First-principles data

| Crystal | Symmetry | Method | Maximum dynamically screened moment of a d shell in the paramagnetic state [Bohr magnetons] | Maximum short-time (τ = 0) d-shell moment [Bohr magnetons] | Quasiparticle mass enhancement 1/Z |
|---|---|---|---|---|---|
| Hf5ScMn2Ru4 | I4/mmm | PBEsol+DMFT | 0.785 | 1.991 | 1.529 |